| Compound | Case | Method | Remark | Molecular adsorption energy, E(surface + molecule) − E(surface) − E(molecule) [eV] |
|---|---|---|---|---|
| OH-terminated 4H-SiC(0001) (one OH per surface Si atom) | (cyclopentadienyl)tris(dimethylamido)hafnium adsorbed, surface cell area 0.98 nm² | rev-vdW-DF2//r2SCAN+rVV10 | not checked against measurements; on the hexagonally stacked one of this polytype's two terraces | -0.64 |
| OH-terminated amorphous SiO2 (4.1 OH nm⁻²) | (tert-butylimido)tris(dimethylamido)tantalum adsorbed on a full inhibitor layer of (dimethylamino)trimethylsilane (bound by SiMe3(NMe2) + H* → SiC3H9* + C2H7N; 2.8 per nm²), surface cell area 1.45 nm² | r2SCAN+rVV10 | not checked against measurements; one patch of a glass that a learned potential made; the slab has a lower form | -0.67 |
| bare TiC(100) | bis(cyclopentadienyl)ruthenium adsorbed, 1.21 nm² cell | RPBE//r2SCAN+rVV10 | not checked against measurements | 0.28 |
| clean TiN(100) surface | H2 adsorbed on a full inhibitor layer of butanal (bound by butanal → C4H7O* + ½ H2; 5.6 per nm²), surface cell area 1.78 nm² | r2SCAN+rVV10 | this method missed its lab check on layers' densities and losses | -0.12 |
| (2×1) oxygen-covered Mo(110) surface (½ ML in threefold sites) | tetrakis(ethylmethylamido)hafnium adsorbed, surface cell area 1.12 nm² | r2SCAN+rVV10 | not checked against measurements; crowded by its periodic images | -2.92 |
| bare Cu(111) surface | dicarbonyl(cyclopentadienyl)cobalt adsorbed on a full inhibitor layer of acetylacetone (enol) (bound by Hacac → C5H7O2* + ½ H2; 2.7 per nm²), less one molecule per cell,, surface cell area 1.48 nm² | optB88-vdW//r2SCAN+rVV10 | not checked against measurements; the inhibitors move aside, over an unknown barrier | -1.02 |
| disordered RuO2 layer on Ru(0001), with 3.8 OH per nm² (a model of ruthenium's native oxide), carrying the product of O-H* + Ru(tmm)(CO)3 → O-Ru(CO)3(tmm·H)* | H2 adsorbed, surface cell area 1.57 nm² | r2SCAN+rVV10 | not checked against measurements; one patch of a glass that a learned potential made; the reference surface relaxed to a lower form | -0.12 |
| hydroxylated h-La2O3(0001) with 10.0 OH nm⁻² | HfCl4 adsorbed on a full inhibitor layer of butanethiol (bound by BuSH + OH* → C4H9S* + H2O; 5.8 per nm²), surface cell area 1.20 nm² | r2SCAN+rVV10 | not checked against measurements; the slab has a lower form; the surface has many forms, and lower ones may exist | -0.35 |
| hydroxylated monoclinic ZrO2(-111), with 4.5 bridging OH per nm², carrying the product of O-H* + RuCpEt(CO)2 → O-RuEt(CO)2* + CpH | H2 adsorbed, surface cell area 1.33 nm² | HSE06-D3(BJ)//r2SCAN+rVV10 | not checked against measurements; the reference surface relaxed to a lower form | -0.11 |
| Cu2O(100) with 5.6 bridging OH per nm² (a model of copper's native oxide) | bis(ethylcyclopentadienyl)ruthenium adsorbed on a full inhibitor layer of 3-hexyne (bound by hexyne + H* → C6H11*; 2.8 per nm²), less one molecule per cell,, 1.43 nm² cell | optB88-vdW//r2SCAN+rVV10 | not checked against measurements | -1.32 |
| bare cubic TaN(100), distorted | pentakis(dimethylamido)tantalum adsorbed on a full inhibitor layer of acetic acid (bound by AcOH → C2H3O2* + ½ H2; 5.2 per nm²), less one molecule per cell,, 1.54 nm² cell | rev-vdW-DF2//r2SCAN+rVV10 | not checked against measurements; its electronic state is in doubt; the ideal slab's distortion is peculiar to this cell | -0.92 |
| OH-terminated amorphous Al2O3 (7.2 OH nm⁻²) | bis(2,4-dimethylpentadienyl)ruthenium adsorbed, surface cell area 2.22 nm² | HSE06-D3(BJ)//r2SCAN+rVV10 | not checked against measurements; one patch of a glass that a learned potential made; the slab has a lower form | -1.29 |